First-principles data

In-Ga-Zn oxide (amorphous, 3:2:1 metal atomic ratio), In atom (bonded to 6 O; 2.53 Å from the defect) at interstitial H (charge -1; as a hydroxyl; nearest metals Ga at 2.4 Å, In at 2.5 Å, In at 2.8 Å, In at 3.0 Å and In at 3.6 Å)
functional: HSE06 on r2SCAN geometries
remark: such values missed their lab check, which had only other elements; a learned potential made the glass; it may ionize in a larger cell; metals trap two of the electrons, and in HSE06 such forms are almost never as stable as charge +1
C_Q(¹¹⁵In): 126 MHz

amorphous ternary oxide containing indium and gallium in a mole ratio of 1 to 2, In atom (bonded to 5 O at 2.05 to 2.29 Å), quenched structure 8, no defects
functional: HSE06 on r2SCAN geometries
remark: such values missed their lab check, which had only other elements; a learned potential made the glass
C_Q(¹¹⁵In): -99 MHz

amorphous ternary oxide containing indium and zinc in a mole ratio of 1 to 2, In atom (bonded to 4 O; to 5 O without the defect; 1.85 Å from the defect) at an O vacancy with one H 2.6 Å away (charge -1; as H on metal; the missing O was bonded to 2 In and 1 Zn; the metals nearest to the vacant site are Zn at 1.7 Å, In at 1.7 Å, In at 1.9 Å, In at 3.2 Å and Zn at 3.7 Å)
functional: r²SCAN
remark: such values missed their lab check, which had only other elements; a learned potential made the glass; metals trap two of the electrons, and in HSE06 such forms are almost never as stable as charge +1
C_Q(¹¹⁵In): -130 MHz
electric field gradient asymmetry parameter: 0.48

In-Ga-Zn oxide (amorphous, 3:1:1 metal atomic ratio), In atom (bonded to 5 O at 2.06 to 2.23 Å), quenched structure 8, no defects
functional: HSE06 on r2SCAN geometries
remark: such values missed their lab check, which had only other elements; a learned potential made the glass
C_Q(¹¹⁵In): 239 MHz

amorphous ternary oxide containing indium and zinc in a mole ratio of 5 to 1, In atom (bonded to 6 O at 2.13 to 2.42 Å), quenched structure 6, no defects
functional: r²SCAN
remark: such values missed their lab check, which had only other elements; a learned potential made the glass
C_Q(¹¹⁵In): 235 MHz
electric field gradient asymmetry parameter: 0.16

amorphous ternary oxide containing indium and gallium in a mole ratio of 1 to 1, In atom (bonded to 5 O at 2.10 to 2.15 Å), quenched structure 6, no defects
functional: r²SCAN
remark: such values missed their lab check, which had only other elements; a learned potential made the glass
C_Q(¹¹⁵In): 195 MHz
electric field gradient asymmetry parameter: 0.36

amorphous ternary oxide containing indium and gallium in a mole ratio of 1 to 5, In atom (bonded to 6 O at 2.08 to 2.23 Å), quenched structure 4, no defects
functional: r²SCAN
remark: such values missed their lab check, which had only other elements; a learned potential made the glass
C_Q(¹¹⁵In): 156 MHz
electric field gradient asymmetry parameter: 0.76

amorphous ternary oxide containing indium and zinc in a mole ratio of 2 to 1, In atom (bonded to 5 O at 2.05 to 2.28 Å), quenched structure 5, no defects
functional: HSE06 on r2SCAN geometries
remark: such values missed their lab check, which had only other elements; a learned potential made the glass
C_Q(¹¹⁵In): -270 MHz

In-Ga-Zn oxide (amorphous, 4:1:1 metal atomic ratio), In atom (bonded to 6 O; 3.32 Å from the defect) at interstitial H (charge -1; as H on metal; nearest metals In at 1.8 Å, Zn at 2.0 Å, In at 2.6 Å, Ga at 3.0 Å and Ga at 3.2 Å)
functional: LAK on r2SCAN geometries
remark: such values missed their lab check, which had only other elements; a learned potential made the glass; usually not the lowest form at this charge
C_Q(¹¹⁵In): -105 MHz

amorphous In-Ga oxide (In:Ga = 2:1), In atom (bonded to 5 O; 3.63 Å from the defect) at an O vacancy holding one H (charge +1; as H on metal; the missing O was bonded to 2 In and 1 Ga; nearest metals Ga at 1.9 Å, In at 2.1 Å, In at 2.2 Å, In at 3.4 Å and In at 3.6 Å)
functional: LAK on r2SCAN geometries
remark: such values missed their lab check, which had only other elements; a learned potential made the glass
C_Q(¹¹⁵In): 306 MHz

In-Ga-Zn oxide (amorphous, 1:4:1 metal atomic ratio), In atom (bonded to 5 O; 2.84 Å from the defect) at interstitial H (charge -1; as H on metal; nearest metals In at 1.8 Å, Ga at 2.2 Å, Ga at 2.5 Å, Ga at 2.7 Å and In at 2.8 Å)
functional: HSE06 on r2SCAN geometries
remark: such values missed their lab check, which had only other elements; a learned potential made the glass; usually not the lowest form at this charge; includes a lasting rearrangement of the glass
C_Q(¹¹⁵In): -199 MHz

amorphous ternary oxide containing indium and zinc in a mole ratio of 1 to 1, In atom (bonded to 6 O; 3.68 Å from the defect) at an O vacancy (charge +2; the missing O was bonded to 2 In and 2 Zn; nearest metals Zn at 2.1 Å, In at 2.3 Å, Zn at 2.5 Å, In at 3.0 Å and In at 3.6 Å)
functional: r²SCAN
remark: such values missed their lab check, which had only other elements; a learned potential made the glass; includes a lasting rearrangement of the glass
C_Q(¹¹⁵In): -56 MHz
electric field gradient asymmetry parameter: 0.55

amorphous In-Ga-Zn oxide (In:Ga:Zn = 2:1:1), In atom (bonded to 6 O; 3.79 Å from the defect) at an O vacancy holding one H (charge -1; as H on metal; the missing O was bonded to 1 In, 1 Ga and 1 Zn; nearest metals Ga at 1.5 Å, In at 1.9 Å, Zn at 2.4 Å, Ga at 3.4 Å and Ga at 3.6 Å)
functional: LAK on r2SCAN geometries
remark: such values missed their lab check, which had only other elements; a learned potential made the glass; it may ionize in a larger cell; metals trap two of the electrons, and in HSE06 such forms are almost never as stable as charge +1
C_Q(¹¹⁵In): 114 MHz

a-InGaZnO₄ cooled at a rate of 3 × 10¹² K/s, In atom (bonded to 4 O and 1 H; to 6 O without the defect; 1.77 Å from the defect) at an O vacancy holding one H (charge -1; as H on metal; the missing O was bonded to 1 In, 1 Ga and 2 Zn; nearest metals Zn at 1.3 Å, Ga at 1.9 Å, Zn at 1.9 Å, In at 2.6 Å and Ga at 3.2 Å)
functional: r²SCAN
remark: such values missed their lab check, which had only other elements; a learned potential made the glass; it may ionize in a larger cell; metals trap two of the electrons, and in HSE06 such forms are almost never as stable as charge +1
C_Q(¹¹⁵In): -393 MHz
electric field gradient asymmetry parameter: 0.54

In-Ga-Zn oxide (amorphous, 2:1:3 metal atomic ratio), In atom (bonded to 6 O; 3.62 Å from the defect) at interstitial H (charge -1; as H on metal; nearest metals Zn at 1.9 Å, In at 1.9 Å, Zn at 2.1 Å, Zn at 2.2 Å and In at 3.4 Å)
functional: HSE06 on r2SCAN geometries
remark: such values missed their lab check, which had only other elements; a learned potential made the glass; usually not the lowest form at this charge; includes a lasting rearrangement of the glass
C_Q(¹¹⁵In): 73 MHz

In-Ga-Zn oxide (amorphous, 2:3:1 metal atomic ratio), In atom (bonded to 6 O at 2.13 to 2.27 Å), quenched structure 5, no defects
functional: HSE06 on r2SCAN geometries
remark: such values missed their lab check, which had only other elements; a learned potential made the glass
C_Q(¹¹⁵In): -95 MHz

amorphous In-Ga oxide (In:Ga = 3:1), In atom (bonded to 5 O; 3.52 Å from the defect) at interstitial H (charge -1; as H on metal; nearest metals In at 1.8 Å, In at 2.1 Å, In at 2.3 Å, In at 2.8 Å and In at 3.5 Å)
functional: HSE06 on r2SCAN geometries
remark: such values missed their lab check, which had only other elements; a learned potential made the glass; usually not the lowest form at this charge
C_Q(¹¹⁵In): 249 MHz

In-Ga-Zn oxide (amorphous, 5:1:3 metal atomic ratio), In atom (bonded to 6 O; 2.62 Å from the defect) at interstitial H (charge +1; as a hydroxyl; nearest metals Ga at 2.5 Å, In at 2.6 Å, In at 2.6 Å, In at 2.9 Å and In at 3.1 Å)
functional: LAK on r2SCAN geometries
remark: such values missed their lab check, which had only other elements; a learned potential made the glass
C_Q(¹¹⁵In): -179 MHz

non-crystalline In₂O₃, In atom (with a share of the trapped electrons; neighbours O at 2.15, 2.20, 2.22, 2.32 and 2.48 Å; nearest metal In at 2.82 Å; 3.98 Å from the defect) at interstitial H (charge -1; as a hydroxyl; nearest metals In at 2.5 Å, In at 2.6 Å, In at 2.7 Å, In at 2.8 Å and In at 2.9 Å)
functional: LAK on r2SCAN geometries
remark: such values missed their lab check, which had only other elements; a learned potential made the glass; it may ionize in a larger cell; metals trap two of the electrons, and in HSE06 such forms are almost never as stable as charge +1; includes a lasting rearrangement of the glass
C_Q(¹¹⁵In): 301 MHz
electric field gradient asymmetry parameter: 0.82

In-Ga-Zn oxide (amorphous, 5:1:6 metal atomic ratio), In atom (bonded to 5 O; to 6 O without the defect; 2.39 Å from the defect) at an O vacancy (charge 0; the missing O was bonded to 2 In and 2 Zn; nearest metals In at 1.7 Å, Zn at 1.7 Å, In at 2.4 Å, Zn at 2.7 Å and Zn at 3.1 Å)
functional: HSE06 on r2SCAN geometries
remark: such values missed their lab check, which had only other elements; a learned potential made the glass; the sign means little, as η is near 1
C_Q(¹¹⁵In): -192 MHz

amorphous In-Zn oxide (In:Zn = 1:5), In atom (bonded to 5 O at 2.10 to 2.21 Å), defect-free, quenched sample 4
functional: r²SCAN
remark: such values missed their lab check, which had only other elements; a learned potential made the glass
C_Q(¹¹⁵In): 263 MHz
electric field gradient asymmetry parameter: 0.39

amorphous ternary oxide containing indium and zinc in a mole ratio of 1 to 3, In atom (bonded to 6 O; 3.68 Å from the defect) at interstitial H (charge -1; as a hydroxyl; nearest metals Zn at 2.5 Å, In at 2.5 Å, Zn at 2.6 Å, In at 2.7 Å and Zn at 2.7 Å)
functional: r²SCAN
remark: such values missed their lab check, which had only other elements; a learned potential made the glass; it may ionize in a larger cell; metals trap two of the electrons, and in HSE06 such forms are almost never as stable as charge +1
C_Q(¹¹⁵In): 132 MHz
electric field gradient asymmetry parameter: 0.54